DFT-PBEsol run on As2Te3, neutral Te-on-As antisite in a sheet, 30-atom cell, Te-rich (remark: doubtful: it relaxed to a cell whose proportions differ from the given one's by over 8%) finished: E_form = 0.82 eV
DFT-PBEsol run on Ga3AlAs4 in P1, neutral antisite As on the Ga sublattice (site 2 of 3), biaxial ε∥ = +1% in (001) ({311} in cubic indices), 32 atoms/cell, μi from the pure elements finished: E_form = 1.94 eV
PBE+D3(BJ) run on Hf2Zr2SnS10 in P-3m1, neutral antisite Zr on the Hf sublattice, relative to the pure elements, supercell of 45 atoms finished: E_form = 0.10 eV
PET-OMat-S (machine-learned potential) run on Mg5Hg3 in P63/mcm, neutral missing Mg atom (5-fold site), 32-atom supercell, Mg-rich conditions finished: E_form = 0.90 eV
DFT-PBE run on C14 Laves phase ZrRe2, neutral missing Re atom (site 1 of 2), 36-atom supercell, Zr-rich conditions finished: E_form = 2.18 eV
DFT-PBEsol run on GeSi3O8 in C2/m, neutral missing Si atom (site 2 of 2), relative to the pure elements, supercell of 36 atoms finished: E_form = 14.51 eV
MACE-MPA-0 (machine-learned potential) run on Zr2HfSiO8 in Cmm2, neutral missing Zr atom (site 2 of 2), relative to the pure elements, supercell of 24 atoms finished: E_form = 13.99 eV
PBE+D4 run on γ-GaSe in R3m, neutral Se vacancy (site 2 of 2), 52-atom cell, Se-rich finished: E_form = 2.73 eV
DFT-r2SCAN run on MoRu2Ir2Al4 in P3m1, neutral missing Al atom (next to 6 Al and 4 Ir), relative to the pure elements, supercell of 36 atoms (remark: doubtful: a label or description may not fit the structure that was computed) finished: E_form = 1.60 eV
DFT-PBEsol run on Cu2GaAlO4 in P-3m1, neutral antisite Ga on the Cu sublattice, relative to the pure elements, supercell of 32 atoms finished: E_form = 0.28 eV
DFT-PBE run on AlCl3 in R-3c, neutral Al interstitial, 32-atom supercell, Cl-rich conditions finished: E_form = 8.71 eV
DFT-PBE run on SrCa3Hg2Sn2 in P-4m2, neutral antisite Sr on the Ca sublattice (site 2 of 3), relative to the pure elements, supercell of 32 atoms finished: E_form = -0.01 eV
PET-OMAD-S (machine-learned potential) run on Si4Ge3Sn in P3m1, neutral missing Ge atom (next to 4 Si), relative to the pure elements, supercell of 32 atoms finished: E_form = 3.36 eV
PET-OMat-S (machine-learned potential) run on CaI2 in Pnnm, neutral Ca interstitial, 24-atom cell, Ca-rich finished: E_form = 1.23 eV
PBE+D3 run on Al6P5As in Pmm2, neutral H in an interstitial position, relative to the pure elements, supercell of 24 atoms (remark: doubtful: it includes the strain energy of another functional's geometry) finished: E_form = 1.87 eV
r²SCAN+rVV10 run on IrPtAl2 in P4/mmm, neutral antisite Al on the Pt sublattice, relative to the pure elements, supercell of 32 atoms (remark: doubtful: it includes the strain energy of another functional's geometry) finished: E_form = 1.94 eV